DFT results

formula, symmetry, case, theory, cleavage energy [J/m²]
HfZrV2Se8, C2/m, "sheet, 1 layer", r2SCAN+D3(BJ), 0.4
rhombohedral zirconium ditelluride, #166, "isolated sheet, number of layers: 1", rVV10, 0.4